First-principles data

According to PBE, cubic lead(II) iodide (PbI₂) (Fm3̄m) has a net magnetization of 0.00 μ_B/atom.
At the r²SCAN level, monoclinic SnCoBr₅F (P2₁) shows a net magnetization of 0.00 μ_B/atom.
At the r²SCAN+rVV10 level, monoclinic SnLa₃Se₃ (C2) shows a net magnetization of 0.00 μ_B/atom.
According to r²SCAN+rVV10, orthorhombic HgTl₂Se₄ (Pmn2₁) has a net magnetization of 0.00 μ_B/atom.
According to r²SCAN, orthorhombic OsCoO₄ (Cmmm) has a net magnetization of 0.00 μ_B/atom.
According to r²SCAN, orthorhombic AlAgLu (Pnma) has a net magnetization of 0.00 μ_B/atom.
According to r²SCAN, orthorhombic ReWTa (Cmmm) has a net magnetization of 0.00 μ_B/atom.
According to PBE+U, monoclinic MnCuF₄ (P2₁/c) has a net magnetization of 0.67 μ_B/atom.
At the r²SCAN level, tetragonal NbNaN₂ (I4₁/amd) shows a net magnetization of 0.00 μ_B/atom.
According to PBE, hexagonal Be₃HfB₂ (P6/mmm) has a net magnetization of 0.00 μ_B/atom.
At the r²SCAN level, Zr6CuSn (Fm-3m) shows a net magnetization of 0.00 μ_B/atom.
At the r²SCAN level, orthorhombic GaFeMnO₄ (Imma) shows a net magnetization of 0.00 μ_B/atom. In the lab, GaFeMnO4 (spinel, Fd-3m) shows a saturation moment per atom of 0.0786 μB (slowly cooled).
At the r²SCAN+rVV10 level, hexagonal CrMn₃Te₄ (P6₃/mmc) shows a net magnetization of 0.50 μ_B/atom.
At the r²SCAN level, rocksalt thorium monoarsenide shows a net magnetization of 0.00 μ_B/atom.
According to r²SCAN+rVV10, Li2HfI6 (R-3) has a net magnetization of 0.00 μ_B/atom.
According to r²SCAN+rVV10, monoclinic Hg₃Tl₂O₄ (C2/c) has a net magnetization of 0.00 μ_B/atom.